First-principles data

a learned potential, harmonic, on a structure that the potential relaxed and DFT didn't run on tetragonal BClH₄Li₂ (space group I4₁/a) finished: lowest optical phonon at Γ (negative if imaginary) by a learned potential = 38 cm⁻¹, highest phonon at Γ without the LO shift by a learned potential = 2513 cm⁻¹, lowest phonon among the waves that double the cell (negative if imaginary) by a learned potential = -87 cm⁻¹, most imaginary phonon (negative, or 0 if there is none) by a learned potential = -87 cm⁻¹, top of the phonon spectrum by a learned potential = 2517 cm⁻¹
a learned potential, harmonic, on a structure that the potential relaxed and DFT didn't run on orthorhombic H₅NiTi₄ (space group Imm2), element: H finished: lowest optical phonon at Γ (negative if imaginary) by a learned potential = 112 cm⁻¹, highest phonon at Γ without the LO shift by a learned potential = 1433 cm⁻¹, lowest phonon among the waves that double the cell (negative if imaginary) by a learned potential = 19 cm⁻¹, most imaginary phonon (negative, or 0 if there is none) by a learned potential = 0 cm⁻¹, top of the phonon spectrum by a learned potential = 1435 cm⁻¹, mean phonon frequency by a learned potential = 744 cm⁻¹
PET-OMat, harmonic (on a structure that the potential relaxed and DFT didn't) run on monoclinic C₃La₂ (space group C2/m) finished: lowest optical phonon at Γ (negative if imaginary) by a learned potential = 78 cm⁻¹, highest phonon at Γ without the LO shift by a learned potential = 1576 cm⁻¹, lowest phonon among the waves that double the cell (negative if imaginary) by a learned potential = 7 cm⁻¹, top of the phonon spectrum by a learned potential = 1576 cm⁻¹
a learned potential, harmonic, on a structure that the potential relaxed and DFT didn't run on trigonal Sb₇Ti₂Zr₈ (space group P3̄1m) finished: lowest optical phonon at Γ (negative if imaginary) by a learned potential = 74 cm⁻¹, highest phonon at Γ without the LO shift by a learned potential = 266 cm⁻¹, lowest phonon among the waves that double the cell (negative if imaginary) by a learned potential = 48 cm⁻¹, most imaginary phonon (negative, or 0 if there is none) by a learned potential = 0 cm⁻¹, top of the phonon spectrum by a learned potential = 266 cm⁻¹, mean phonon frequency by a learned potential = 158 cm⁻¹